First-principles data

* MgMnTi2O6 [R3, No. 146]: r2SCAN+U energy of formation -3.0 eV/atom